| Formula | Symmetry | Case | Functional | Remark | Defect formation energy E^f for a mid-gap Fermi level [eV] |
|---|---|---|---|---|---|
| ZnTe | - | Cr at an interstitial site, growth conditions most conducive to defect formation | r²SCAN+rVV10 with HSE06 band edges | - | 1.79 |
| Pb₆B₁₀O₂₁ | P-1 | native O interstitial, growth conditions most conducive to defect formation | r²SCAN with HSE06 band edges | further charges may be stable | 1.31 |